DFT results

Mg4IrPdIn2 (P-6m2, hexagonal) / MACE-MPA-0 (machine-learned potential) / G_H 25.56 GPa / aggregate Young's modulus Y (VRH) 68.52 GPa / elastic stiffness c11 120.0 GPa / elastic stiffness c12 85.40 GPa / elastic stiffness c13 28.48 GPa / elastic stiffness c33 126.7 GPa
La3Cr2N6 (I4/mmm, tetragonal), spins alternating (110) planes / DFT (PBEsol) / mean atomic volume 13.0 Å^3/atom
Nb3Al (P4/mmm, tetragonal), +4.5% shear strain between [110] and [001] / DFT (PBEsol) / density of electronic states g(E) within roughly 0.2 eV on either side of the Fermi level 0.654 states/eV per atom / elastic strain energy 6.131 meV per atom / shear stress 2.678 GPa
Ta4N5 (I4/m, tetragonal) / DFT (r2SCAN) / mean atomic volume 11.2 Å^3/atom
YScNb3C4 (Cm, monoclinic), +2.4% biaxial strain in the (001) plane / DFT (PBEsol) / calculated energy gap 0.00 eV
Na3VTe4 (R3m, rhombohedral), at 3 GPa / DFT-LDA / mean atomic volume 25.3 Å^3/atom
MgCdRh8Zn4Si2 (I4/mmm) / r²SCAN+D3(BJ)-ATM+SOC / density of electronic states g(E) within roughly 0.4 eV on either side of the Fermi level 0.316 states/eV per atom
Cd2Zn4S5Te (P3, trigonal), -3% biaxial strain in the (0001) plane / GW (G0W0@HSE06) / calculated energy gap 3.02 eV
Ti4VIn3 (I4/mmm) / DFT (r2SCAN) / formation energy -0.18 eV per atom
Ti2W5 (C2/m), +0.8% uniaxial strain along [010] / EAM (force field) / mean atomic volume 16.3 Å^3/atom
CdHgSTe (P3m1, trigonal), +1% biaxial strain in the (11-20) plane / DFT (PBEsol) / lowest zone-centre optic mode frequency (negative when imaginary) 24.90 cm⁻¹
InBNP (C2/m) / HSE03 / effective mass of electrons 0.52 m_e
InGa7Te2Se6 (P3m1), at 2 GPa / BEEF-vdW / mean atomic volume 26.8 Å^3/atom
MgRh2S4 (Fd-3m, cubic), on the lattice of MnRh2S4 / DFT-LDA / calculated energy gap 0.85 eV
NiPtSi2 (Pmn21, orthorhombic) / DFT (r2SCAN) / formation energy -0.57 eV per atom
Pb3Se4 (C2/m, monoclinic) / PET-OMAD-S (machine-learned potential) / lowest zone-centre optic mode frequency (negative when imaginary) 39.08 cm⁻¹
CdGaSbS (R3m, rhombohedral), +3% biaxial strain in the (11-20) plane / r²SCANh / calculated minimum direct band gap 0.518 eV
CaIrAlO6 (P-31c) / SevenNet-0 (machine-learned potential) / elastic stiffness c44 32.65 GPa / Poisson's ratio (Hill) 0.327 / longitudinal sound velocity v_l (polycrystalline) 5.046 km/s / transverse sound velocity v_t of the polycrystalline aggregate 2.556 km/s / Debye temperature from elastic constants 368.8 K
Sr2SnO4 (P42/ncm), +3.6% biaxial strain in the (001) plane, other dimensions held / DFT (PBEsol) / directionally averaged hole effective mass (harmonic mean) 6.504 m_e / elastic strain energy 25.92 meV per atom / mean biaxial stress (tension positive) 7.403 GPa
CaCoGe (Pnma, orthorhombic), at 6 GPa / DFT (r2SCAN) / bulk modulus B_0 115 GPa
Sn6GePb5 (P3m1, trigonal) / optB88-vdW (remark: doubtful: it includes the strain energy of another functional's geometry) / formation energy 0.20 eV per atom
In3LaAs2 (P-3m1), on the lattice of Li3LaAs2 / r²SCAN+D3(BJ) / calculated energy gap 0.00 eV
D022-ordered CrNi3 / DFT (PBEsol) / formation energy -0.02 eV per atom
In5SnSb2AsTe (P1, triclinic), +1% biaxial strain in the (001) plane / DFT (PBEsol) / elastic strain energy 1.268 meV per atom / mean biaxial stress (tension positive) 0.613 GPa